Simulation summary

C [Fd-3m], N on C's site next to a vacancy of C, net spin 2 μB at charge -1 and 1 μB at charge -2 | r2SCAN meta-GGA (remark: from an extrapolated curve; such barriers missed their lab check, and real ones can be far lower) | Marcus activation energy for electron capture by the defect in charge state -1 0.01 eV
hexagonal La2O3 [P-3m1], N-for-O substitution (NO), total spin moment of 2 μB in the +3 charge state and 1 μB in the +2 charge state | r2SCAN meta-GGA (remark: one charge is never the lowest (negative U); such barriers missed their lab check, and real ones can be far lower) | Marcus activation energy for electron capture by the defect in charge state +3 1.10 eV
monoclinic HfO2, defect pair of a vacancy on the O sublattice and a C-for-O substitution (VO–CO), on O bonded to 4 Hf at 2.20 Å on average and O bonded to 3 Hf at 2.08 Å on average, magnetization 0 μB per cell at charge +2 and 1 μB per cell at charge +1, not the lowest-energy form at charge +1 | HSE06 hybrid DFT (remark: it has rearranged away from the named sites; one charge is never the lowest (negative U); one vibration describes it poorly; the host also self-traps holes; such barriers missed their lab check, and real ones can be far lower) | Marcus activation energy for hole capture by the defect in charge state +1 2.04 eV
bixbyite In2O3, interstitial F atom (F_i), total spin moment of 2 μB in the +1 charge state and 1 μB in the 0 charge state | HISS (remark: the same atoms are lower as another defect; from an extrapolated curve; such barriers missed their lab check, and real ones can be far lower) | Marcus activation energy for electron capture by the defect in charge state +1 0.62 eV
monoclinic ZrO2, Ni-for-Zr substitution (NiZr), total spin moment of 1 μB in the -1 charge state and 2 μB in the -2 charge state | HSE06 hybrid DFT (remark: the host also self-traps holes; such barriers missed their lab check, and real ones can be far lower) | Marcus activation energy for hole capture by the defect in charge state -2 0.01 eV
anatase TiO2 [I41/amd], vacancy of Ti, net spin 0 μB at charge -2 and 1 μB at charge -3, in a metastable form at charge -2 | HISS (remark: one charge is never the lowest (negative U); a lower electronic state was found; one vibration describes it poorly; the carrier changes its orbital on the way; from an extrapolated curve; such barriers missed their lab check, and real ones can be far lower) | Marcus activation energy for electron capture by the defect in charge state -2 0.16 eV
monoclinic Ga2O3, P-for-O substitution (PO), O site type: 3 × Ga at mean 1.91 Å, spin polarization 0 μB at q = +1 and 1 μB at q = 0, metastable minimum used for q = +1 | DD-r²SCAN (remark: a lower electronic state was found; one charge is never the lowest (negative U); other motions may carry the capture; one vibration describes it poorly; the host also self-traps holes; from an extrapolated curve; such barriers missed their lab check, and real ones can be far lower) | Marcus activation energy for hole capture by the defect in charge state 0 0.13 eV
B1 MgO, Ag-for-Mg substitution (AgMg), total spin moment of 1 μB in the +2 charge state and 2 μB in the +1 charge state | r2SCAN meta-GGA (remark: one charge would lose its carrier to a band; from an extrapolated curve; such barriers missed their lab check, and real ones can be far lower) | Marcus activation energy for hole capture by the defect in charge state +1 0.33 eV
rhombohedral LaAlO3 [R-3c], interstitial H atom (H_i), total spin moment of 1 μB in the 0 charge state and 0 μB in the -1 charge state | HSE06 hybrid DFT (remark: one charge is never the lowest (negative U); other motions may carry the capture; one vibration describes it poorly; such barriers missed their lab check, and real ones can be far lower) | Marcus activation energy for hole capture by the defect in charge state -1 0.34 eV
diamond cubic Si [Fd-3m], defect pair of a substitutional Ge impurity and a substitutional Au impurity (GeSi–AuSi), total spin moment of 2 μB in the +1 charge state and 3 μB in the 0 charge state | DD-r²SCAN (remark: the spin is unsure; the carrier changes its orbital on the way; such barriers missed their lab check, and real ones can be far lower) | Marcus activation energy for electron capture by the defect in charge state +1 2.12 eV | Marcus activation energy for hole capture by the defect in charge state 0 0.05 eV
beta-Si3N4, defect pair of a C-for-Si substitution and an Al-for-Si substitution (CSi–AlSi), net spin moment: 1 μB for charge 0, 0 μB for charge -1, metastable defect configuration for charge -1 | DD-r²SCAN (remark: such barriers missed their lab check, and real ones can be far lower) | Marcus activation energy for hole capture by the defect in charge state -1 0.45 eV
α-quartz SiO2 [P3221], defect pair of an interstitial H atom and a vacancy on the Si sublattice (H_i–V_Si), net spin moment: 1 μB for charge -2, 0 μB for charge -3, metastable defect configuration for charge -3 | HSE06 hybrid DFT (remark: one charge is never the lowest (negative U); an unsure charge correction; other motions may carry the capture; the carrier changes its orbital on the way; one vibration describes it poorly; such barriers missed their lab check, and real ones can be far lower) | Marcus activation energy for hole capture by the defect in charge state -3 1.56 eV
tetragonal SrTiO3, Ru-for-Ti substitution (RuTi), total spin moment of 2 μB in the +2 charge state and 3 μB in the +1 charge state | r2SCAN meta-GGA (remark: depends on the cell's size; may include a distortion of the host itself; from an extrapolated curve; such barriers missed their lab check, and real ones can be far lower) | Marcus activation energy for electron capture by the defect in charge state +2 0.87 eV | classical barrier to hole trapping by the defect in charge state +1, from configuration-coordinate curves 0.10 eV | Marcus activation energy for hole capture by the defect in charge state +1 0.11 eV
zircon-type HfSiO4, Cu-for-Hf substitution (CuHf), total spin moment of 2 μB in the -1 charge state and 1 μB in the -2 charge state | r2SCAN meta-GGA (remark: such barriers missed their lab check, and real ones can be far lower) | Marcus activation energy for hole capture by the defect in charge state -2 0.05 eV
HfZrO4 [Pc], defect pair of a vacancy on the O sublattice and an Y-for-Zr substitution (VO–YZr), O site, CN = 1 Hf + 2 Zr, ⟨d⟩ = 2.11 Å, M = 0 μB (q = +1) and 1 μB (q = 0) | HSE06 hybrid DFT (remark: such barriers missed their lab check, and real ones can be far lower) | Marcus activation energy for electron capture by the defect in charge state +1 0.07 eV
wurtzite GaN [P63mc], Fe on Ga's site next to a vacancy of N, net spin 5 μB at charge +3 and 4 μB at charge +2, in a metastable form at charge +2 | HSE06 hybrid DFT (remark: the carrier moves to other atoms on the way, and a lower barrier may exist; such barriers missed their lab check, and real ones can be far lower) | Marcus activation energy for electron capture by the defect in charge state +3 1.11 eV
zinc-blende GaP [F-43m], Rh-for-Ga substitution (RhGa), total spin moment of 1 μB in the +1 charge state and 0 μB in the 0 charge state | HSE06 hybrid DFT (remark: the spin is unsure; a lower electronic state was found; other motions may carry the capture; the carrier changes its orbital on the way; such barriers missed their lab check, and real ones can be far lower) | Marcus activation energy for electron capture by the defect in charge state +1 2.06 eV
zinc-blende GaAs [F-43m], defect pair of an interstitial H atom and a Ga-on-As antisite (H_i–Ga_As), total spin moment of 1 μB in the 0 charge state and 0 μB in the -1 charge state | r2SCAN meta-GGA (remark: from an extrapolated curve; such barriers missed their lab check, and real ones can be far lower) | Marcus activation energy for electron capture by the defect in charge state 0 0.41 eV | classical barrier to hole trapping by the defect in charge state -1, from configuration-coordinate curves 0.07 eV | Marcus activation energy for hole capture by the defect in charge state -1 0.03 eV
rutile SnO2 [P42/mnm], Mn on Sn's site, net spin 3 μB at charge 0 and 4 μB at charge -1 | DD-r²SCAN (remark: such barriers missed their lab check, and real ones can be far lower) | Marcus activation energy for electron capture by the defect in charge state 0 0.01 eV | classical barrier to hole trapping by the defect in charge state -1, from configuration-coordinate curves 0.76 eV | Marcus activation energy for hole capture by the defect in charge state -1 0.50 eV
C-type Y2O3, N-for-O substitution (NO), net spin moment: 1 μB for charge +4, 2 μB for charge +3, metastable defect configuration for charge +3 | HISS (remark: it has rearranged away from the named sites; one charge is never the lowest (negative U); a lower electronic state was found; such barriers missed their lab check, and real ones can be far lower) | Marcus activation energy for electron capture by the defect in charge state +4 0.76 eV
wurtzite AlN [P63mc], Re on Al's site, net spin 5 μB at charge -1 and 4 μB at charge -2, in a metastable form at charge -2 | HISS (remark: the carrier changes its orbital on the way; such barriers missed their lab check, and real ones can be far lower) | Marcus activation energy for electron capture by the defect in charge state -1 0.00 eV
zinc-blende InP [F-43m], interstitial P (P_i), total spin moment of 0 μB in the +3 charge state and 1 μB in the +2 charge state | HSE06 hybrid DFT (remark: one charge is never the lowest (negative U); one vibration describes it poorly; such barriers missed their lab check, and real ones can be far lower) | Marcus activation energy for electron capture by the defect in charge state +3 0.07 eV | classical barrier to hole trapping by the defect in charge state +2, from configuration-coordinate curves 0.08 eV | Marcus activation energy for hole capture by the defect in charge state +2 0.06 eV
InGaZnO4 [P2/m], Sn on In's site next to W on In's site, with its cations ordered, on the In site with 6 O neighbours at a mean 2.19 Å and the In site with 6 O neighbours at a mean 2.19 Å, net spin 1 μB at charge +3 and 2 μB at charge +2, in a metastable form at charge +3 | HISS (remark: the pair isn't bound at some charges; such barriers missed their lab check, and real ones can be far lower) | Marcus activation energy for electron capture by the defect in charge state +3 0.02 eV | Marcus activation energy for hole capture by the defect in charge state +2 0.50 eV
4H-SiC, defect pair of an interstitial H atom and a B-for-C substitution (H_i–B_C), at a cubic (k) C lattice site, total spin moment 1 μB in the -1 charge state and 0 μB in the -2 charge state | DD-r²SCAN (remark: one charge is never the lowest (negative U); the pair isn't bound at some charges; other motions may carry the capture; the carrier moves to other atoms on the way, and a lower barrier may exist; one vibration describes it poorly; from an extrapolated curve; such barriers missed their lab check, and real ones can be far lower) | Marcus activation energy for hole capture by the defect in charge state -2 0.19 eV
α-Al2O3 [R-3c], interstitial W, net spin 1 μB at charge +5 and 0 μB at charge +4 | HSE06 hybrid DFT (remark: one charge is never the lowest (negative U); the same atoms are lower as another defect; it has rearranged away from the named sites; a lower electronic state was found; an unsure charge correction; one vibration describes it poorly; such barriers missed their lab check, and real ones can be far lower) | Marcus activation energy for electron capture by the defect in charge state +5 1.77 eV | classical barrier to hole trapping by the defect in charge state +4, from configuration-coordinate curves 0.21 eV | Marcus activation energy for hole capture by the defect in charge state +4 0.12 eV
α-Ge, defect pair of a substitutional N impurity and a substitutional B impurity (NGe–BGe), total spin moment of 0 μB in the 0 charge state and 1 μB in the -1 charge state | r2SCAN meta-GGA (remark: the pair isn't bound at some charges; such barriers missed their lab check, and real ones can be far lower) | Marcus activation energy for electron capture by the defect in charge state 0 0.02 eV | Marcus activation energy for hole capture by the defect in charge state -1 0.48 eV
zinc-blende SiGe, germanium divacancy (VGe–VGe), ordered alloy, total magnetic moment 1 μB for q = -1 and 0 μB for q = -2 | HISS (remark: the same atoms are lower as another defect; other motions may carry the capture; the carrier moves to other atoms on the way, and a lower barrier may exist; such barriers missed their lab check, and real ones can be far lower) | Marcus activation energy for hole capture by the defect in charge state -2 0.38 eV
zinc-blende ZnS [F-43m], vacancy of S, net spin 0 μB at charge +2 and 1 μB at charge +1 | r2SCAN meta-GGA (remark: one charge is never the lowest (negative U); such barriers missed their lab check, and real ones can be far lower) | Marcus activation energy for electron capture by the defect in charge state +2 0.01 eV | classical barrier to hole trapping by the defect in charge state +1, from configuration-coordinate curves 0.08 eV | Marcus activation energy for hole capture by the defect in charge state +1 0.11 eV
cubic BAs, As-on-B antisite (AsB), total spin moment of 1 μB in the +1 charge state and 0 μB in the 0 charge state | HSE06 hybrid DFT (remark: such barriers missed their lab check, and real ones can be far lower) | Marcus activation energy for electron capture by the defect in charge state +1 1.00 eV